Calculations on tetragonal NaCaNi₂N₂ (P4̄m2) with r2SCAN yield a formation energy of -0.41 eV/atom.

Calculations on Sc2NiRh (Fm-3m) with PBE yield a volume of 16.5 Å³/atom.

With r2SCAN+rVV10, we obtain for tetragonal RbTlS₂ (I4/mcm) a formation energy of -0.80 eV/atom.

Calculations on monoclinic PdCu₄Al₂ (C2/m) with r2SCAN yield a volume of 12.7 Å³/atom.

Calculations on tetragonal BaBeS₂ (I4̄m2) with r2SCAN+rVV10 with independent particles and HSE06's gap, at 589 nm yield a birefringence at 589 nm, if that lies below the direct gap of 0.049 and a refractive index at 589 nm, if that lies below the direct gap of 2.50.

Calculations on Cs4K2(O2)3 (Immm) with r2SCAN yield an electronic permittivity by r2SCAN of 2.78.

Calculations on tetragonal Ta₅O₁₁ (P4̄m2) with r2SCAN+rVV10, from the optical spectrum yield a plasma energy of the free electrons of 3.74 eV.

With r2SCAN+rVV10, we obtain for orthorhombic Au₂O(SeO₃)₂ (Pba2) a calculated band gap of 1.69 eV.

With r2SCAN+rVV10, we obtain for TlIn5S6 (P21/m) a volume of 25.1 Å³/atom.

Calculations on Sr3Pb5TeBr14 (Imm2) with HSE06+D3 yield a calculated least direct gap of 2.90 eV and a density of 6.17 g/cm³.

With r2SCAN, we obtain for rhombohedral Ni₄Sn₃P₉ (R3) a density of 5.38 g/cm³, an energy above competing phases of 82 meV/atom, a cohesive energy of 3.93 eV/atom and a states at Fermi level of 0.37 per eV per atom.

Calculations on orthorhombic AgRhGeO₄ (Pnma) with r2SCAN yield a net magnetic moment of 0.00 μB/atom.

With a learned potential, harmonic, on a structure that the potential relaxed and DFT didn't, we obtain for monoclinic ordered Na₀.₅Li₀.₅NO₃ (P2₁/c) (element: Li) a lowest optical phonon at Γ (negative if imaginary) by a learned potential of 85 cm⁻¹, a highest phonon at Γ without the LO shift by a learned potential of 1508 cm⁻¹, a lowest phonon among the waves that double the cell (negative if imaginary) by a learned potential of 65 cm⁻¹, a most imaginary phonon (negative, or 0 if there is none) by a learned potential of 0 cm⁻¹, a top of the phonon spectrum by a learned potential of 1541 cm⁻¹ and a mean phonon frequency by a learned potential of 535 cm⁻¹.

With r2SCAN, we obtain for orthorhombic Hg₂₄Pb₁₇Se₁₁ (Amm2) a density of 10.39 g/cm³, an energy above competing phases of 23 meV/atom, a cohesive energy of 1.93 eV/atom and a states at Fermi level of 0.28 per eV per atom.

Calculations on orthorhombic Ca₇TlIn₂N₂ (Cmmm) with r2SCAN+rVV10 yield a volume of 24.2 Å³/atom.

Experiment gives MnO2 (pyrolusite, P42/mnm) a density of 5.06 g/cm³ (single crystal). With r2SCAN+U, we obtain for γ-MnO2 (C2/m) a density of 4.97 g/cm³.